Rb2MnO3 [Cmcm]
functional: r2SCAN+U
quadrupole coupling size (Mn): 41.1 MHz
highest NQR line (Mn): 12.2 MHz

triclinic C₁₂H₁₂N₂O₄ [No. 2]
functional: r2SCAN+rVV10 shifted to the HSE06 gap
onset of direct absorption at 1 per μm: 4.39 eV
calculated onset above band gap: 0.19 eV
onset of direct absorption at 10 per μm: 4.61 eV
direct absorption at 589 nm: 0.00 per μm
efficiency of an ideal solar cell 0.5 μm thick by direct absorption: 0.0 %